- Sr<sub>3</sub>O<sub>2</sub>(AsO<sub>4</sub>) (#36): r2SCAN meta-GGA B<sub>0</sub> 62 GPa
- V<sub>2</sub>W<sub>5</sub> (#12): r2SCAN meta-GGA B<sub>0</sub> 284 GPa
- Co<sub>28</sub>Al (#217): r2SCAN meta-GGA B<sub>0</sub> 216 GPa
- GeSeF (#12): r2SCAN+rVV10 B<sub>0</sub> 16 GPa